[GGA-PBEsol] Ir₂RhCo₄Ni (P4/mmm, tetragonal), neutral rhodium antisite on the nickel site (Rh_Ni), pure-element reservoirs, 32-atom supercell: defect formation enthalpy ΔHf = -0.1 eV
[mBEEF] Nb3ReSe8 (Cm) (remark: doubtful: it includes the strain energy of another functional's geometry): E_form = -0.7 eV/atom
[HSE] IrSn₂ (Fm3̄m, cubic): calculated band gap = 0.0 eV [lab value: band gap 0 eV (a metal, no gap)]
[GGA-PBEsol] CdZnSeTe (Pmn2₁, orthorhombic), copper-on-zinc substitution (Cu_Zn), 1/8 substitution: substitution energy = 1.3 eV
[HSE] WIr₅Al₄ (P4/mmm, tetragonal), (110) face, 6.2 Å thick film: calculated band gap = 0.0 eV
[r2SCAN+rVV10] TaSn₄S₅Se₅ (Cm, monoclinic), isolated sheet, 2-layer stack (remark: doubtful): workfunction = 5.5 eV
[GGA-PBEsol] LiIr₂AgO₆ (R3, rhombohedral): DOS near EF (about ±0.4 eV) = 0.647 states/eV per atom
[LDA+U] ordered Mg₀.₄Zn₀.₆S (Imm2, orthorhombic), (100) face, 7.7 Å thick film (remark: doubtful: it includes the strain energy of another functional's geometry): γ_surf = 0.7 J/m^2
[r2SCAN+rVV10] zirconium(IV) selenide (P6₃mc, hexagonal), isolated sheet, 1-layer: CBM effective mass = 0.40 m₀
[HISS] Y2SSeH2 (P-3m1), (11-20) surface, 7.5 Å film: calculated band gap = 3.3 eV
[HSE] MgCd₂Zn₂O₅ (I4̄m2, tetragonal), neutral lithium at an interstitial site (Liᵢ), 50 atoms/cell: calculated max. energy gap near EF = 1.861 eV, calculated energy separation between the highest filled and lowest empty states = 0.000 eV
[PET-OMat-S (machine-learned potential)] CuMnNiGeO₆ (R3, rhombohedral) (remark: not the ground state): elastic constant C11 = 279.3 GPa, elastic constant C12 = 162.6 GPa, elastic constant C13 = 106.5 GPa, elastic constant C33 = 248.8 GPa, elastic constant C44 = 9.83 GPa, Γ-point frequency of the computational cell's topmost phonon branch = 609.0 cm^-1
[GGA-PBEsol] ε-FeSi-type nickel monosilicide, germanium-on-silicon substitution (Ge_Si), 1/16 substitution: DOS near EF (about ±0.4 eV) = 0.366 states/eV per atom
[GGA-PBEsol] Ni₄Au₃ (I4/mmm, tetragonal), (001) face, 12.1 Å thick film: DOS near EF (about ±0.2 eV) = 1.278 states/eV per atom, spin polarization near EF = -66.92 %, largest local magnetic moment (spin contribution) = 0.592 Bohr magnetons
[r²SCAN] Zn₃Se₂Te (P3m1, trigonal), chlorine-on-selenium substitution (Cl_Se) (site 1 of 2), 1/8 substitution: substitution energy = 1.3 eV
[HSE] W₂Rh₃Zn (P4/mmm, tetragonal), (110) face, 7.8 Å thick film: calculated band gap = 0.0 eV